Computed values

| Compound | Space group | Theory | Result |
|---|---|---|---|
| La3Ge4 | No. 71 | r2SCAN meta-GGA | 5d orbital population per La atom (occupied states) 2.2; centre of gravity of the occupied La 5d states with respect to the Fermi energy -2.01 eV; 4f orbital population per La atom (occupied states) 0.1; centre of gravity of the occupied La 4f states with respect to the Fermi energy -1.56 eV; 4s orbital population per Ge atom (occupied states) 1.3; centre of gravity of the occupied Ge 4s states with respect to the Fermi energy -8.66 eV |
| Ni3Cr2Ti(PO4)6 | No. 146 | r2SCAN+U | 3p orbital population per P atom (occupied states) 1.0; centre of gravity of the occupied P 3p states with respect to the Fermi energy -5.66 eV; 2p orbital population per O atom (occupied states) 5.0; centre of gravity of the occupied O 2p states with respect to the Fermi energy -3.51 eV |
| La2PtAg | No. 123 | r2SCAN meta-GGA | 4d orbital population per Ag atom (occupied states) 9.7; centre of gravity of the occupied Ag 4d states with respect to the Fermi energy -5.12 eV |
| K3Cd2OsO6 | No. 12 | r2SCAN meta-GGA | 3p orbital population per K atom (occupied states) 5.9; occupied K 3p band center relative to the valence band maximum -13.65 eV; 4d orbital population per Cd atom (occupied states) 9.9; occupied Cd 4d band center relative to the valence band maximum -7.60 eV; 5d orbital population per Os atom (occupied states) 5.2; occupied Os 5d band center relative to the valence band maximum -4.07 eV |
| Ir2CuInB | No. 123 | r2SCAN meta-GGA | 5p orbital population per In atom (occupied states) 2.1; centre of gravity of the occupied In 5p states with respect to the Fermi energy -4.40 eV; 2p orbital population per B atom (occupied states) 2.7; centre of gravity of the occupied B 2p states with respect to the Fermi energy -5.50 eV |
| PbMnInBr5 | No. 15 | r2SCAN+U+rVV10 | 6s orbital population per Pb atom (occupied states) 2.0; occupied Pb 6s band center relative to the valence band maximum -6.66 eV; 6p orbital population per Pb atom (occupied states) 1.4; 3d orbital population per Mn atom (occupied states) 5.2; occupied Mn 3d band center relative to the valence band maximum -3.42 eV; 5s orbital population per In atom (occupied states) 2.0 |
| Fr2MnFe(CN)6 | No. 225 | r2SCAN meta-GGA | 2p orbital population per N atom (occupied states) 3.8; occupied N 2p band center relative to the valence band maximum -4.51 eV |
| NaSn2SbCl8 | No. 10 | r2SCAN+rVV10 | 3p orbital population per Cl atom (occupied states) 5.5; occupied Cl 3p band center relative to the valence band maximum -3.21 eV |
| UNTe | No. 129 | r2SCAN meta-GGA | 6d orbital population per U atom (occupied states) 2.1; centre of gravity of the occupied U 6d states with respect to the Fermi energy -4.04 eV; 5f orbital population per U atom (occupied states) 2.8; centre of gravity of the occupied U 5f states with respect to the Fermi energy -1.44 eV; 2p orbital population per N atom (occupied states) 3.6; centre of gravity of the occupied N 2p states with respect to the Fermi energy -3.93 eV |
| PuNiC2 | No. 38 | r2SCAN meta-GGA | 2p orbital population per C atom (occupied states) 3.1; centre of gravity of the occupied C 2p states with respect to the Fermi energy -5.57 eV |
| CsAtO3 | No. 160 | r2SCAN meta-GGA | 5p orbital population per Cs atom (occupied states) 6.0; occupied Cs 5p band center relative to the valence band maximum -6.19 eV; 6p orbital population per At atom (occupied states) 2.1; occupied At 6p band center relative to the valence band maximum -4.56 eV; 2p orbital population per O atom (occupied states) 5.0; occupied O 2p band center relative to the valence band maximum -1.78 eV |
| Cs3HSe2O8 | No. 12 | r2SCAN meta-GGA | 2p orbital population per O atom (occupied states) 4.9; occupied O 2p band center relative to the valence band maximum -1.72 eV |